Calculated properties

the study of a defect (r²SCAN, against HSE06's band edges) gives a Pb(Bi) center in Bi₂MoO₆ (Aea2) a defect formation enthalpy at mid-gap EF under the growth conditions most favourable to the defect of 0.75 eV.
r²SCAN gives LaZr₄Se₈ (R3̄m) a net magnetic moment μ of 0.00 μB/atom.
r²SCAN+rVV10, against HSE06's band edges gives a Cu(Hg) center in ordered Hg₀.₂₅Zn₀.₇₅Se (Pmn2₁) an acceptor ionization energy ΔEA from the valence band edge of 0.84 eV, a depth of the defect's deepest level from the nearer band edge of 0.84 eV, a peak emission energy Eem of the defect of 0.68 eV and a classical carrier capture barrier ΔEb of 0.67 eV.
BEEF-vdW, on RPBE's structures gives a Ti₂CN(101̄4) slab (R3̄m) a BEEF-vdW oxygen adsorption energy E_ads of 0.05 eV.
r²SCAN gives the (100) surface of NdMg12 (I4/mmm) (remark: on the NdMg4 side of (100), next to Mg and Nd) a dissociative chemisorption energy of H₂ with fragments on neighbouring sites at the r²SCAN level of -1.06 eV.
GGA-PBEsol predicts that a Sc₆O(21̄1̄1) slab (P3̄1m) has a work function Φ of 3.36 eV.
r²SCAN+rVV10 gives a Nb₂NiSe₄(0001) slab (P3̄m1) a specific surface energy of 0.21 J m⁻².
r²SCAN predicts that YZr2N3 (I4/mmm) has a heat of formation of -1.92 eV per atom.
GGA-PBEsol gives a Hf₂Al(310) slab (I4/mcm) a specific surface energy of 2.03 J m⁻².
HSE06, as a correction to r²SCAN+rVV10 gives the (011̄) surface of diarsenic trisulfide (As₂S₃) (P1̄) an IP_HSE06 of 6.34 eV and an electron affinity (EA) from the HSE06 hybrid functional of 4.54 eV.
a hydrogen-like model (on r²SCAN+rVV10's band mass) gives interstitial Mg in Tl2HfO3 (P21/m) (remark: a hydrogen-like estimate) an EC − ED (HSE06) of 0.01 eV and a distance of the deepest charge transition level from the closer band edge, calculated with HSE06 of 0.04 eV.
r²SCAN+rVV10 gives Zn₂AuAlS₄ (I4̄2m) a net magnetic moment μ of 0.00 μB/atom.
r²SCAN gives CuNi₃O₆ (P1̄) a B0 of 110 GPa.
r²SCAN gives a wadsleyite-type cobalt(II) orthosilicate(100) slab a specific surface energy of 1.30 J m⁻².
band alignment in G0W0 (on r²SCAN's bands) predicts that the (001) surface of SrSnO2 (Pmmn) has a G₀W₀ ionization energy (IE) of the lowest-energy facet of 6.36 eV and a G0W0 electron affinity of 3.93 eV.
r²SCAN+rVV10 gives stannite-type Cu₂CdSnTe₄ a net magnetic moment μ of 0.00 μB/atom.
r²SCAN predicts that Cs₈Cd₈MnIn₇F₄₈ (P1̄) has a mean atomic volume of 17.8 Å3/atom.
r²SCAN+U gives ZnVO(PO₄) (C2/c) a heat of formation of -2.36 eV per atom.
r²SCAN+rVV10 predicts that CaAg₂Te₂ (P3̄m1) has a lowest antisite pair formation energy of 1.14 eV.
r²SCAN predicts that VRu₄Si₃ (P4/mmm) has a net magnetic moment μ of 0.00 μB/atom.
r²SCAN gives Ti₁₆GaSi₃₁ (C2) a shear modulus of elasticity of 120 GPa and a modulus of elasticity of 283 GPa.
r²SCAN predicts that a L12-ordered NiPd₃(221) slab has a work function Φ of 4.69 eV.
r²SCAN gives Ta₁₈WGe₁₁ (C2) a heat of formation of -0.25 eV per atom.
r²SCAN predicts that Zr₅Al₃N (P6₃/mcm) has a mean atomic volume of 18.4 Å3/atom.
r²SCAN+rVV10 predicts that Ti₇RuS₂₄ (P1) has a maximum local magnetic moment of 0.95 Bohr magnetons and a μ0M of 0.04 T.
r²SCAN+rVV10 predicts that BiMn₂O₆ (P3̄1m) has a heat of formation of -1.81 eV per atom.
r²SCAN predicts that the (510) surface of Ni7Ir3 (C2/m) has a specific surface energy of 2.10 J m⁻².
r²SCAN+rVV10 predicts that Ca2CdSb2 (Pnma) has a B0 of 38 GPa.
r²SCAN+U predicts that Y3U2O10 (C2/m) has a B0 of 194 GPa.
r²SCAN predicts that η-diiron carbide has a mean atomic volume of 9.5 Å3/atom.
r²SCAN gives a CdAlSbTe(112̄0) slab (R3m) a r2SCAN molecular adsorption energy of CH₄ of -0.09 eV.
r²SCAN predicts that a Zr₅N₂(311) slab (C2/c) has a work function Φ of 3.32 eV.